Task: estimate the SevenNet-0 (machine-learned potential) result for SrNi2Ge2 [I4/mmm, #139].
Answer: V/N 18.1 Å³ per atom

Task: estimate the PBEsol result for ZrTiNbN3 [P3m1, #156] (+5.4% shear strain between [11-20] and [0001]).
Answer: mean NN distance 2.122 Å, min. Ti–1NN distance 2.074 Å and largest Ti–ligand distance in the first coordination shell 2.210 Å

Q: What does GFN1-xTB (tight binding) give for W3MoSe7Te [P3m1, #156]?
A: The lowest Γ-point phonon frequency excluding acoustic modes (imaginary reported as negative) is 15.76 cm-1.

Task: estimate the LDA result for Ti2AgIn [P4mm].
Answer: heat of formation -0.07 eV per atom

Task: estimate the PET-OMAD-S (machine-learned potential) result for Mg3SeTe2 [P3m1, #156] (remark: without LO-TO splitting).
Answer: highest Γ-point phonon frequency 294 cm-1

Task: estimate the AM05 result for HfSiC2 [P3m1] (+1% uniaxial strain along [0001]).
Answer: electron effective mass m* 0.35 m_0

Task: estimate the PBEsol result for ZrTaSi2 [P21/m, #11].
Answer: ρ_calc 8.507 g/cm3, mean NN distance 2.536 Å, unit-cell parameter a 5.127 Å, unit-cell edge length b 3.762 Å, lattice parameter c 6.648 Å and lattice angle β of the conventional cell 91.41 °

Q: What does PBE give for ordered W0.25Mo0.75 [Cmmm, #65] (-4.5% uniaxial strain along [010], other dimensions held)?
A: The DOS near EF (about ±0.2 eV) is 0.602 states/eV per atom and the Fermi velocity averaged over the Fermi surface is 7.486 10⁵ m/s.

Q: What does PBE+D3 give for SiS2-type BeCl2 (remark: without LO-TO splitting)?
A: The highest Γ-point phonon frequency is 678 cm-1.

Task: estimate the PBE result for Hf2ZrS6 [R-3, #148] (+0.75% biaxial strain in the (0001) plane).
Answer: electron effective mass m* 0.62 m_0

Task: estimate the PBEsol result for GaVS4 [Cmmm, #65] (at 6 GPa).
Answer: V/N 17.2 Å³ per atom

Task: estimate the PET-MAD-S 1.6 (machine-learned potential) result for BeHgS2 [P4/mmm, #123].
Answer: bulk elastic modulus 87 GPa